{"formula": "LaNdO3", "sg": "P3m1", "case": "-1% biaxial strain in the (0001) plane", "xc": "PBE", "lattice parameter a [angstrom]": 3.834, "cell parameter along the c axis [angstrom]": 6.225, "calculated density [g/cm³]": 6.940, "average nearest-neighbor distance [angstrom]": 2.384, "minimum first-shell coordination distance d_min of O [angstrom]": 2.289, "distance from oxygen to the furthest atom in its first coordination sphere [angstrom]": 2.740}